Calculated properties

cubic InP (space group F-43m, no. 216), recoil event initiated on the phosphorus sublattice, 144-atom cell, T = 0 K, struck atom bound to 4 In atoms, initial momentum tilted about 3° from [100] and 52° from the direction of a bonding partner, In atom 4.5 Å forward along the recoil axis at a lateral offset of 1.9 Å by r²SCAN molecular dynamics → farthest excursion of the struck atom (after a recoil of 6.91 eV) 1.73 Å, farthest excursion of the struck atom (after a recoil of 8.29 eV) 2.44 Å, farthest excursion of the struck atom (after a recoil of 9.95 eV) 3.11 Å, farthest excursion of the struck atom (after a recoil of 10.9 eV) 6.09 Å, farthest excursion of the struck atom (after a recoil of 11.9 eV) 5.52 Å
GaInAs2, recoil event initiated on the gallium sublattice, CuAu-ordered zinc blende, PKA bonded to 4 As, 144-atom supercell, 0 K, recoil along [-0.41 -1 -0.02], 41° from the nearest bond direction, impact parameter 1.3 Å to the As atom 4.7 Å ahead by r²SCAN molecular dynamics → farthest excursion of the struck atom (after a recoil of 20.6 eV) 4.18 Å, farthest excursion of the struck atom (after a recoil of 22.6 eV) 6.31 Å, farthest excursion of the struck atom (after a recoil of 24.8 eV) 6.25 Å